First-principles data

Substitutional Co on the Fe site (site 1 of 3) in monoclinic Fe5Ge3 (C2/c, No. 15) (1/20 substitution) was studied in DFT-PBEsol, where its density of states within about 0.4 eV of the Fermi energy equals 0.916 states/eV per atom, its spin polarisation near the Fermi level equals -35.46 %, its net spin magnetisation per cell equals 30.4 μ_B and its largest local magnetic moment (spin contribution) equals 2.309 μ_B.